First-principles data

Compound, Space group, System, Functional, Remark, E_vac − E_CBM [eV]
InGaS2Se, Cmc2_1, "free-standing 2D crystal, 3 monolayers", LDA, doubtful: the cell may not be fully relaxed, 5.0
InAlAsSb(100) surface, Pmn2_1, 10.8 Å thick film, PBEsol, -, 3.9
barium scandium gold telluride (BaScAuTe3), P2_1/m, "(110) slab, 11.5 Å thick film", rev-vdW-DF2, -, 3.5
TlSbO4, Cmmm, "(010) surface, 10.8 Å film", MS2, -, 7.0
Sr2TeBr2, R-3m, "sheet, 1 layer", HSE06+D3, -, 2.6
ordered Cd0.25Zn0.75Te(11-20) surface, R3m, 8.7 Å thick film, PBEsol, -, 3.5
rubidium tin chloride (RbSnCl3), P2_1/m, "(100) slab, 11.0 Å thick film", r2SCAN+D3(BJ)-ATM, -, 2.5
strontium technetium oxide (SrTcO3), -, "(110)-oriented film, thickness ≈ 10 Å, indices referred to the ordered cell, S substituted for the outermost O", PBEsol, -, 4.0
InAlNSb(11-20) surface, P3m1, 3.9 Å thick film, HSE06, doubtful: this k-mesh is coarse for a metal, 3.3
mercury bismuth arsenide (HgBiAs), P3m1, "(11-20) slab, 10.2 Å thick film", r2SCAN+SOC, -, 4.0
americium chloride (AmCl3), P6_3/m, "(0001) slab, 8.2 Å thick film", r2SCAN, -, 6.1
HfZrSSe3, -, free-standing 2D crystal, r2SCAN-L, -, 5.0
mercury zinc oxide (HgZn2O3), Fdd2, "(010) slab, 5.1 Å thick film", BEEF-vdW, -, 4.3
MgCdZnTe3, Imm2, "(010) surface, 8.9 Å film", r2SCAN, -, 3.4
SnGe3C2, P3m1, "(11-20) surface, 3.6 Å film", r2SCAN+D3(BJ)+SOC, -, 4.5
zinc arsenide (ZnAs2), P2_1/c, "(001) slab, 11.7 Å thick film", r2SCAN, -, 4.9